Calculated properties

Compound & Method & Remark & Ti-Br bond length in the transition state (breaking bond) [angstrom] & Br···H distance in the TS geometry (bond making) [angstrom] & ν$_{imag}$ of the transition state (magnitude, slab frozen) [cm^-1] & q$_{Bader}$(ads) at the TS [e] & ZPE correction to the forward barrier [eV] \\
\hline
surface reaction Ti(NH)Br$_3$* + H* ⟶ Ti(NH)Br$_2$* + HBr* on the N/Ti-terminated TiN(100) slab & rev-vdW-DF2 & freeing the products takes more than this barrier; a reactant or product has no intact minimum & 3.20 & 1.52 & 147 & -0.69 & -0.05 \\